First-principles data

* rhombohedral Cr3 Ge2 Mo3 (space group No. 155), 1 + 1 superlattice: PBEsol calculated band-gap energy 0.0 eV
* tetragonal Fe1 Ge1 La1 (space group No. 129): MACE-MPA-0 (machine-learned potential) C44 18.07 GPa, maximum phonon frequency at Γ (simulation cell) 223.8 1/cm, Poisson's ratio (Voigt–Reuss–Hill average) 0.259, longitudinal sound speed in the polycrystalline material 3.471 km s⁻¹, transverse acoustic velocity vT in polycrystalline form 1.981 km s⁻¹, elastic Debye temperature θD 238.6 K
* tetragonal Bi1 Cd2 Cs2 P1 (space group No. 99): PBEsol DOS within ~0.4 eV of EF 0.098 states/eV per atom
* tetragonal Co1 Fe1 Ta2 Zr2 (space group No. 90), 1 + 1 superlattice: LDA (VWN) DOS within ~0.4 eV of EF 1.180 states/eV per atom
* galena (PbS) (space group Fm-3m): HSE06 calculated band-gap energy 0.8 eV; vs measured: band gap 0.41 eV (direct)
* Pt2Mo-type MoNi2 (space group Immm): PBEsol incompressibility 261 GPa
* VCuAl (space group P4/nmm): optB88-vdW DOS within ~0.4 eV of EF 0.582 states/eV per atom
* CrSCl (chromium thiochloride), 2D slab, two layers, turned 180°, Cl over Cl: HSE06 largest atomic spin magnetic moment 2.992 Bohr magnetons
* Zr2InN (space group R-3m): MS0 (remark: doubtful: it includes the strain energy of another functional's geometry) E_f -1.1 eV per atom
* tetragonal Al1 Ga1 La2 Mg2 Y2 (space group No. 99), 1 + 1 superlattice: HSE06 calculated band-gap energy 0.0 eV
* orthorhombic Ge1 Li2 Te3 (space group No. 44): TPSS V/N 31 Å³/atom
* orthorhombic BaS₃ (barium trisulfide) (space group No. 41): HSE06 E_f -1.2 eV per atom
* monoclinic Cl2 Cu2 I1 Rb1 (space group No. 11): mBEEF calculated band-gap energy 2.6 eV
* tetragonal Co1 La1 P1 Si1 (space group No. 129): HISS (remark: doubtful: the cells may be in different spin or electronic states, so their differences needn't come from the stated change) net magnetic moment μ 0.1 μB per atom
* tetragonal Fe1 Mo1 Ta2 (space group No. 123): EAM (force field) modulus of rigidity (Hill average) 69.19 GPa, polycrystalline Young's modulus (Hill) 184.5 GPa, C11 238.0 GPa, C12 158.7 GPa, C13 149.8 GPa, C33 271.5 GPa
* tetragonal As4 Be1 Ge1 Hg1 Si1 (space group No. 82), 3 + 3 superlattice: HSE06 V/N 22 Å³/atom